Computed values

A N substitutional on O (N_{O}) in Aurivillius-phase strontium bismuth niobium oxide (Cmc21) (site 8b at 0.08 0.48 0.2, in the growth that favours it most) was studied in r2SCAN with HSE06 band edges (remark: further charges may be stable), where its formation energy with the Fermi level at midgap equals 3.36 eV.
Within DFT-r2SCAN, the (10-11) surface of boron carbide (B13C2) (B-terminated, with C beneath) is found to have a vacuum work function of 5.08 eV.
Within DFT-r2SCAN, the (001) Ti3RuO8 surface (Immm) (terminated by 2 O, with Ti3RuO4 beneath) is found to have a vacuum work function of 5.91 eV.
Within r2SCAN with HSE06 band edges, an As substitutional on Ge (As_{Ge}) in rutile germanium(IV) oxide (P42/mnm) (in the growth that favours it most) (remark: further charges may be stable) is found to have a formation energy with the Fermi level at midgap of -0.12 eV.
Within r2SCAN+rVV10 with HSE06 band edges, a Cl substitutional on S (Cl_{S}) in germanium(II) sulfide (P21/m) (in the growth that favours it most) (remark: The perfect crystal gains by a distortion that a defect or a carrier set off in another calculation, so it is probably unstable at 0 K, and these numbers are for the undistorted form) is found to have a defect formation energy of the +1 charge state for EF at the valence band edge of 0.58 eV, a defect formation energy of the 0 charge state for EF at the valence band edge of 1.04 eV and a defect formation energy of the -1 charge state for EF at the valence band edge of 1.73 eV.
the (010) CuAl2Si2O7F2 surface (Pnma) (F-terminated, with Al beneath, from the bulk band edges) was studied in DFT-r2SCAN, where its CBM depth below vacuum equals 7.32 eV.
Within DFT-HSE06, Ta interstitial migration in zinc-blende indium monophosphide (+4 charge state, unpaired electrons: 1) is found to have a migration energy (Em) for three-dimensional transport of 1.91 eV.
Within DFT-r2SCAN, the (110) Sc2MgGa2 surface (P4/mbm) (terminated by a half-occupied layer of Mg, with Sc beneath) is found to have a vacuum work function of 3.60 eV.